DFT results

Crystal & Case & Method & Remark & Segregation energy from the film's middle (negative if favorable) [eV per Ba] \\
\hline
Pca2_1 HfO$_{2}$ (100) slab in vacuum (6 cation layers) & polar axis ∥ c, uncapped, 1×2 cell, Hf-site Ba doping in the first subsurface cation plane, 1 Ba and 1 O vacancy per 51 Å² & one-shot HSE06 on r2SCAN+rVV10 orbitals and geometries & the same calculation in r2SCAN+rVV10 missed its lab check; includes a lasting rearrangement of the host & -0.907 \\